According to r2SCAN+rVV10, monoclinic Hg2USe2 [C2/m, No. 12] has a calculated energy band gap of 0.00 eV. At the HSE06 hybrid DFT level, trigonal CsYPuBr6 [P-31c, No. 163] shows a calculated energy band gap of 1.68 eV. According to HSE06 hybrid DFT, K2PbNpO6 [Fm-3m] has a calculated energy band gap of 2.62 eV. At the HSE06 hybrid DFT level, orthorhombic KCeAgS3 [Cmcm, No. 63] shows a calculated energy band gap of 1.93 eV. According to HSE06 hybrid DFT, orthorhombic Y2Si(PO4)2(P2O7) [P21212, No. 18] has a calculated energy band gap of 7.56 eV. According to GW (G₀W₀@r2SCAN), tetragonal ErBi2O4Br [P4/mmm, No. 123] (remark: 4f levels left out) has a calculated energy band gap of 2.80 eV. At the HSE06 hybrid DFT level, triclinic MnAlW2O8 [P-1, No. 2] shows a calculated energy band gap of 1.02 eV. According to HSE06 hybrid DFT, orthorhombic Cu2US4 [Imma, No. 74] has a calculated energy band gap of 0.00 eV. At the HSE06 hybrid DFT level, NaNbO3 [Pm-3m] shows a calculated energy band gap of 2.97 eV. Experimentally, it has a band gap of 3.29 eV (cubic perovskite). According to HSE06 hybrid DFT, rhombohedral HgZnS2 [R3m, No. 160] has a calculated energy band gap of 1.39 eV. At the r2SCAN+U+rVV10 level, monoclinic Tl2In2CrCl6 [C2/m, No. 12] shows a calculated energy band gap of 1.27 eV. At the HSE06 hybrid DFT level, rhombohedral K2MnHf3S8 [R3m, No. 160] shows a calculated energy band gap of 1.81 eV.